non-crystalline InGaZnO4 formed by cooling at 3 kelvin per picosecond, O atom (bonded to 2 Ga and 2 Zn; 3.15 Å from the defect) at an O vacancy (charge 0; the missing O was bonded to 2 In, 1 Ga and 1 Zn; nearest metals Ga at 1.5 Å, Zn at 1.8 Å, In at 2.0 Å, In at 2.5 Å and Zn at 3.3 Å) | LAK on r2SCAN geometries (remark: such values missed their lab check; a learned potential made the glass) | ¹⁷O NMR quadrupolar coupling parameter C_Q: 2.98 MHz
amorphous In-Ga-Zn oxide (In:Ga:Zn = 2:1:1), O atom (bonded to 3 In and 1 Ga; 2.91 Å from the defect) at interstitial H (charge -1; as a hydroxyl; nearest metals Zn at 2.4 Å, Ga at 2.9 Å, In at 2.9 Å, In at 2.9 Å and In at 3.0 Å) | r²SCAN (remark: such values missed their lab check; a learned potential made the glass; it may ionize in a larger cell; metals trap two of the electrons, and in HSE06 such forms are almost never as stable as charge +1) | ¹⁷O NMR quadrupolar coupling parameter C_Q: 1.82 MHz | EFG asymmetry parameter η: 0.88
amorphous oxide with a metal composition of In:Ga:Zn = 3:2:1, O atom (bonded to 3 In; 3.45 Å from the defect) at interstitial H (charge -1; as H on metal; nearest metals In at 1.7 Å, In at 2.0 Å, Ga at 2.6 Å, Ga at 2.7 Å and Ga at 3.5 Å) | LAK on r2SCAN geometries (remark: such values missed their lab check; a learned potential made the glass; usually not the lowest form at this charge) | ¹⁷O NMR quadrupolar coupling parameter C_Q: 4.78 MHz